Computed values

compound	space group	system	functional	remark	result
Zn4TeSe3	P-43m	electrons	r²SCAN + spin-orbit coupling	-	Seebeck coefficient S at T = 600 K and doping concentration 1e+18 cm⁻³ -328 μV/K; Seebeck coefficient S at T = 600 K and doping concentration 1e+19 cm⁻³ -150 μV/K; Seebeck coefficient S at T = 600 K and doping concentration 1e+20 cm⁻³ -48 μV/K
La₂CuFeO₆	No. 148	evaluated at temperature T = 300 K	r²SCAN+U	-	lattice heat conductivity 2.7 W m⁻¹ K⁻¹; κ_lat without phonon-isotope scattering 2.7 W m⁻¹ K⁻¹; lattice thermal conductivity of a polycrystal with 100 nm grains 2.5 W m⁻¹ K⁻¹; lattice component of thermal diffusivity 0.94 mm²/s; volumetric heat capacity at constant volume 2.89 MJ/(m³ K); mode-heat-capacity-weighted average anharmonic linewidth as a percentage of frequency 3.7
Cu₂Al₂Se₃S	No. 5	-	r2SCAN	-	√⟨u_a²⟩ of Se at 298 K 0.096 Å; √⟨u_b²⟩ of Se at 298 K 0.095 Å; r.m.s. amplitude of thermal vibration of Se along the c-axis at T = 298 K 0.093 Å; √⟨u_a²⟩ of S at 298 K 0.090 Å; √⟨u_b²⟩ of S at 298 K 0.094 Å; r.m.s. amplitude of thermal vibration of S along the c-axis at T = 298 K 0.095 Å
CuC₂O₂N₂H₁₀Cl₂	No. 2	-	r²SCAN+rVV10	-	highest phonon frequency ω_max 3400 cm-1; highest LO phonon frequency at Γ 3400 cm-1; average phonon frequency 1131 cm-1; Debye temperature from the mean phonon frequency 2171 K; max. phononic bandgap width 1391 cm-1; vibrational zero-point energy 210.4 meV per atom
NaLi₂AsO₄	No. 31	evaluated at temperature T = 600 K	r2SCAN	-	phonon thermal conductivity in the a direction inside one 100 nm grain 3.4 W m⁻¹ K⁻¹; b-axis lattice thermal conductivity of a single 100 nm grain 1.9 W m⁻¹ K⁻¹; lattice thermal conductivity along the c axis within a single 100 nm grain 2.3 W m⁻¹ K⁻¹
CaAu₂Ge₂	No. 139	-	r2SCAN	without LO-TO splitting	highest Γ-point phonon frequency 251 cm-1
Na₂Mg₂AsP	No. 99	-	r2SCAN	-	r.m.s. amplitude of thermal vibration of P along the c-axis at T = 298 K 0.099 Å; P RMS displacement ⊥ c at 298 K 0.098 Å
Sr3Ca3As4P2	P-62m	-	HSE06	-	ε∞ 7.12; optical refractive index 2.67; optical anisotropy Δn 0.619; below-bandgap Fresnel reflectance 0.207; electronic polarisability 52.9 Å³ per formula unit
PbSe3	P21/m	-	r²SCAN+rVV10 and r²SCAN	-	Fröhlich α (electrons) 0.448; conduction-band polaron binding energy 6.6 meV; m*_pol (electron) 0.25 m₀; mean LO phonon frequency ωLO 15 meV
RbLi₂(BH₄)₃	No. 180	-	HSE06	-	ε∞ 2.38; optical refractive index 1.54; optical anisotropy Δn 0.004; below-bandgap Fresnel reflectance 0.046; electronic polarisability 13.5 Å³ per formula unit
Ag₄BiF₇	No. 12	-	r²SCAN+rVV10	has imaginary modes	wavenumber of the most imaginary phonon mode -149 cm-1; highest phonon frequency ω_max 583 cm-1; highest LO phonon frequency at Γ 467 cm-1
NaCoPO₄	No. 14	-	r²SCAN+U	-	Na-projected mean phonon frequency 193 cm-1; Co-projected mean phonon frequency 210 cm-1; P-projected mean phonon frequency 640 cm-1; O-projected mean phonon frequency 503 cm-1